Computed values

1. Ba2InO3Cl [P4/nmm, tetragonal]: r²SCAN energy of formation -2.6 eV per atom
2. ZnInPS [P-421m, tetragonal]: HSE06 calculated band gap 1.8 eV
3. Hf2ZnH2 [I4/mmm, tetragonal]: r²SCAN density 11.46 g/cm³, energy above competing phases 37 meV/atom, cohesive energy 4.17 eV/atom, states at Fermi level 0.39 per eV per atom
4. SrNH [Pnma]: DD-r2SCANH with spin-orbit coupling excess of the least direct gap over the band gap by DD-r2SCANH 0.00 eV
5. NaMg2Se2Cl [Cmc21, orthorhombic]: HSE06 calculated least direct gap 3.52 eV
6. CrSeBr [Pmmn, orthorhombic], transition: Curie: r2SCAN+rVV10 fit to orders Curie-Weiss temperature by the fit to orders 336 K, magnon bandwidth by the fit to orders 80 meV, spin-wave stiffness by the fit to orders 63 meV Å²
7. zinc-blende BeO, temperature: 300: PBEsol lattice thermal conductivity in its best direction at 300 K by the Boltzmann equation in PBEsol 426.17 W/(m K), mean lattice thermal conductivity with one isotope of each element at 300 K by the Boltzmann equation in PBEsol 434.37 W/(m K), share of the heat-carrying phonons' scattering that is by four-phonon collisions at 300 K by the Boltzmann equation in PBEsol 5 %, free path beyond which half of the heat is carried at 300 K by the Boltzmann equation in PBEsol 106.1 nm, lattice thermal conductivity along a at 300 K by the Boltzmann equation in PBEsol 426.17 W/(m K), lattice thermal conductivity along b at 300 K by the Boltzmann equation in PBEsol 426.17 W/(m K) [experiment: BeO (bromellite, P63mc): thermal conductivity = 370 W/(m K) (in the basal plane)]
8. CaMgP2Se6 [R3, rhombohedral]: r2SCAN+rVV10 energy of formation -0.9 eV per atom
9. SrGaGeH [P3m1]: r2SCAN+rVV10 energy of formation -0.6 eV per atom
10. Ca6Ni2Si [P-3m1, trigonal]: r²SCAN mean ε2 of the transitions between bands from 800 to 2500 nm 19.1, mean absorption of a small sphere in water from 700 to 1350 nm 6.6 μm² per μm³, mean absorption of a small sphere in water from 400 to 700 nm 60.7 μm² per μm³
11. LiMgNiBe3 [R3m]: r²SCAN energy of formation -0.1 eV per atom
12. ZrNBr [P4/nmm, tetragonal]: r2SCAN, of the electrons alone, at long wavelengths birefringence 0.554, refractive index 2.437